DFT results

[rev-vdW-DF2] SiCl3I_ad → SiCl3_ad + I_ad on RhSi(011) (MnP-type, Si-terminated, axes b < a < c) (remark: not checked against measurements): reaction energy (each species adsorbed separately) = -1.38 eV
[r2SCAN+rVV10] SiOCH model surface of methylated a-SiO2 (2.8 Si-CH3/nm², 1.4 OH/nm²), reaction [C8H18O3P]* + Ru(tmm)(CO)3 → [C8H18O3P]Ru(tmm)(CO)2* + CO (Ru(tmm)(CO)3 = tricarbonyl(trimethylenemethane)ruthenium) at a full inhibitor layer of octylphosphonic acid (bound by OctPO3H2 + OH* → PC8H18O3* + H2O; 0.7 per nm²), 1.45 nm² of surface per supercell (remark: not checked against measurements; one patch of a glass that a learned potential made; the separated products may be too high; the slab may have a lower form): reaction energy (from the separated reactants to the separated products) = 1.17 eV
[RPBE//r2SCAN+rVV10] otherwise clean Si(001)-2×1, with one As atom in the nearest like top site that isn't bonded to the site, reaction H* + H* → H2(g) (recombinative desorption) at neighbouring atoms of two dimers in one row (Si-H and Si-H), 2.36 nm² cell (remark: not checked against measurements; a bare dimer is flat rather than buckled in some state): reaction energy (to the separated products) = 1.47 eV, reaction energy (to the adsorbed products, before desorption) = 1.93 eV
[RPBE//rev-vdW-DF2] the reaction Al(N(CH3)2)F* → Al(N(CH3)2)* + F* on Al/Rh-terminated RhAl(110) (remark: this method puts whole depositions too far uphill): reaction energy (each species adsorbed separately) = 0.69 eV
[r2SCAN+rVV10] a-Al2O3 slab with 7.2 surface OH per nm², reaction O-H* + AlMe3 → O-AlMe2* + CH4 (AlMe3 = trimethylaluminium), 1.11 nm² of surface per supercell (remark: not checked against measurements; one patch of a glass that a learned potential made; the slab has a lower form): reaction energy (from the separated reactants to the adsorbed products) = -3.58 eV, reaction energy (from the separated reactants to the separated products) = -3.37 eV, desorption energy of the gaseous product = 0.20 eV
[r2SCAN+rVV10] a-Si3N4 with 4.3 NH2/nm² and 4.3 NH/nm², reaction N-H* + Ru(EtCp)2 → N-Ru(EtCp)* + EtCpH (Ru(EtCp)2 = bis(ethylcyclopentadienyl)ruthenium) at a full inhibitor layer of dichlorodimethylsilane (bound by SiMe2Cl2 + H* → SiC2H6Cl* + HCl; 2.6 per nm²), 1.16 nm² of surface per supercell (remark: not checked against measurements; its edge-sharing tetrahedra may be unusually reactive; one patch of a glass that a learned potential made; the slab has a lower form): reaction energy (from the separated reactants to the adsorbed products) = 3.06 eV
[r2SCAN+rVV10] bare Ru(0001) surface, reaction Ru(chd)(CO)3 → C9H7O3Ru* + H* (by C-H scission; Ru(chd)(CO)3 = tricarbonyl(1,3-cyclohexadiene)ruthenium) at a full inhibitor layer of butanal (bound by butanal → C4H7O* + ½ H2; 3.8 per nm²), less one molecule per cell,, 1.57 nm² of surface per supercell (remark: not checked against measurements; the inhibitors move aside, over an unknown barrier): reaction energy (from the separated reactants to the adsorbed products) = -1.56 eV
[r2SCAN+rVV10] Si(110), with one H on each top Si atom, reaction GeH4 → GeH3* + H* (opening one of the surface's Si-Si bonds), 1.25 nm² cell (remark: not checked against measurements): reaction energy (from the separated reactants to the adsorbed products) = 0.76 eV
[rev-vdW-DF2 on r2SCAN+rVV10 geometries] ZrO2 in the amorphous state, reaction Zr-O + NH3 → Zr-NH2 + H-O of one molecule with one Zr-O bond, one typical bond, r = 2.02 Å, θ(Zr–O–Zr) = 107°/145° to it, nearest neighbors of attacked Zr: 7 O, of leaving O: 3 Zr (remark: the same calculation in r2SCAN+rVV10 missed its lab check on reaction energies; a learned potential made the glass; other bonds change too; the search is unsure in glasses with a metal; the attacked bond doesn't fully break): reaction energy (from the free gas and the empty glass, negative if favourable) = 1.89 eV
[optB88-vdW//rev-vdW-DF2] the reaction Rh(CH2CHCHCH2)(Cp)* → Rh(cyclo[CCHCHCHCH])(CH2CHCHCH2)* + H* on Rh(211) (remark: this method puts whole depositions too far uphill): reaction energy (each species adsorbed separately) = -0.87 eV
[rev-vdW-DF2] *CHCHCHCHC → *CHCHCHC + *CH on the Si-terminated (111) facet of C54-TiSi2 (remark: not checked against measurements; the surface itself rearranges): reaction energy (each species adsorbed separately) = 0.10 eV
[r2SCAN on r2SCAN+rVV10 geometries] TiO2 in the amorphous state, reaction Ti-O + H2O → Ti-OH + H-O of one molecule with one Ti-O bond, averaged over 3 representative bonds (remark: the same calculation in r2SCAN+rVV10 missed its lab check on reaction energies; a learned potential made the glass; the search is unsure in glasses with a metal; at some sites the attacked bond doesn't fully break): reaction energy (from the free gas and the empty glass, negative if favourable) = 0.76 eV
[rev-vdW-DF2//r2SCAN+rVV10] clean (100) surface of TiN, reaction MoO2Cl2 → MoO2Cl* + Cl* at a full inhibitor layer of butyltrihydroxysilane (bound by Si(nBu)(OH)3 → SiC4H11O3* + ½ H2; 5.6 per nm²), less one molecule per cell,, 1.78 nm² of surface per supercell (remark: not checked against measurements): reaction energy (from the separated reactants to the adsorbed products) = -0.12 eV
[r2SCAN+rVV10] bare W(110) surface, reaction HfCp(NMe2)3 → C11H22HfN3* + H* (by C-H scission; HfCp(NMe2)3 = (cyclopentadienyl)tris(dimethylamido)hafnium) at a full inhibitor layer of butyl(dimethylamino)dimethylsilane (bound by SiMe2(nBu)(NMe2) → SiC8H20N* + ½ H2; 2.0 per nm²), less one molecule per cell,, 1.48 nm² of surface per supercell (remark: not checked against measurements): reaction energy (from the separated reactants to the adsorbed products) = -2.28 eV
[RPBE//rev-vdW-DF2] the reaction CCCCC* → CCCC* + C* on Ni-terminated δ-Ni2Si(100) (axes b < a < c) (remark: not checked against measurements): reaction energy (each species adsorbed separately) = 0.66 eV
[optB88-vdW//rev-vdW-DF2] N2H4* dissociation to 2 NH2* on Ir(111) pre-covered with 13.6 F atoms/nm², supercell area of 1.03 nm² (remark: not checked against measurements): reaction energy (each species adsorbed separately) = 0.21 eV
[rev-vdW-DF2//r2SCAN+rVV10] Cu(111) with 4.6 Br per nm² on its terrace, etch step *CuBr + *Br → CuBr2(g) (the Cu is an adatom, and takes Br from the terrace), 0.88 nm² cell (remark: not checked against measurements): reaction energy (to the adsorbed products, before desorption) = -0.37 eV, reaction energy (to the adsorbed product in its lowest form found) = -0.52 eV
[r2SCAN+rVV10] Mo(110)-(2×1)-O surface (0.5 ML, threefold hollow sites), reaction HfCl4 → HfCl3* + Cl* (dissociative adsorption), slab model with a 1.12 nm² lateral cell (remark: not checked against measurements; other bonds change too): reaction energy (from the separated reactants to the product) = -2.81 eV
[HSE06-D3(BJ)//r2SCAN+rVV10] a-HfO2 slab with 6.7 surface OH per nm², reaction MoO2Cl2 → MoO2Cl* + Cl* at a full inhibitor layer of (dimethylamino)trimethylsilane (bound by SiMe3(NMe2) + H* → SiC3H9* + C2H7N; 2.5 per nm²), less one molecule per cell,, 1.19 nm² of surface per supercell (remark: not checked against measurements; one patch of a glass that a learned potential made): reaction energy (from the separated reactants to the adsorbed products) = -1.96 eV
[r2SCAN+rVV10//rev-vdW-DF2] loss of a C atom from CCCCC* to the Co/Si-terminated CoSi(100) surface, leaving CCCC* + C* (remark: not checked against measurements; the surface itself rearranges; the slab's lower magnetic state isn't used): reaction energy (each species adsorbed separately) = 0.90 eV
[r2SCAN+rVV10//rev-vdW-DF2] the reaction H2O* + I* → HI* + OH* on Al/Co-terminated CoAl(110) (remark: not checked against measurements; the slab's lower magnetic state isn't used): reaction energy (each species adsorbed separately) = 1.02 eV
[r2SCAN+rVV10//rev-vdW-DF2] splitting of molecularly adsorbed H2 into 2 H adatoms on Si/Ti-terminated Ti5Si3(0001) (remark: not checked against measurements; run without spin, with rev-vdW-DF2's change with spin added; the program warned about an electronic state): reaction energy (each species adsorbed separately) = -2.49 eV
[r2SCAN on r2SCAN+rVV10 geometries] amorphous Si40C44H60 (SiC:H, [H] = 42 at.%), reaction Si-Si + H2 → Si-H + H-Si of one molecule with one Si-Si bond, reaction at one typical bond 2.41 Å long, with 3 C and 1 Si around the attacked silicon and 3 C and 1 Si around the outgoing one, whose remaining bonds lie 100°, 104° and 118° from the reacting bond (remark: the same calculation in r2SCAN+rVV10 missed its lab check on reaction energies; the glass is a bond-switching model): reaction energy (from the free gas and the empty glass, negative if favourable) = 0.33 eV
[optB88-vdW//rev-vdW-DF2] SiCl3CH3* → SiCl2CH3* + Cl* on the Si-terminated NbSi2(10-12) surface (remark: not checked against measurements): reaction energy (each species adsorbed separately) = -0.85 eV
[r2SCAN+rVV10//rev-vdW-DF2] the reaction CCCC* → CCC* + C* on Al-terminated γ-TiAl(110) (remark: not checked against measurements; the slab's lower magnetic state isn't used): reaction energy (each species adsorbed separately) = -0.84 eV
[rev-vdW-DF2] fragmentation of adsorbed C2H5 into CH3 and CH2 adspecies on Si-terminated TaSi2(10-12) (remark: not checked against measurements; the surface itself rearranges): reaction energy (each species adsorbed separately) = -0.07 eV
[rev-vdW-DF2//r2SCAN+rVV10] otherwise clean GaN(10-10), with one Al atom in the nearest like top site that isn't bonded to the site, reaction H* + H* → H2(g) (recombinative desorption) at two bonded surface atoms (Ga-H and N-H), slab model with a 1.32 nm² lateral cell (remark: not checked against measurements): reaction energy (to the separated products) = 1.75 eV, reaction energy (to the adsorbed products, before desorption) = 1.65 eV, desorption energy of the gaseous product = 0.11 eV
[r2SCAN+rVV10] amorphous InGaZnO4, reaction In-O + H2O → In-OH + H-O of one molecule with one In-O bond, at one 2.13 Å bond picked for a low transition state, with the attacked In bonded to 5 O, and the leaving O to 1 Ga and 2 In at angles of 94° and 120° to the bond (remark: this method missed its lab check on reaction energies; a learned potential made the glass; other bonds change too; the search is unsure in glasses with a metal; the attacked bond doesn't fully break): reaction energy (from the free gas and the empty glass, negative if favourable) = -0.14 eV
[r2SCAN+rVV10] clean (110) surface of NiAl, reaction Mo(CO)6 → Mo(CO)5* + CO*, 0.92 nm² of surface per supercell (remark: not checked against measurements): reaction energy (from the separated reactants to the adsorbed products, with the surface annealed) = -1.83 eV